When a 2D sheet of AgBrCl in Cm (2 monolayers) is calculated with HSE06+D3(BJ) (remark: doubtful), the workfunction is 6.70 eV.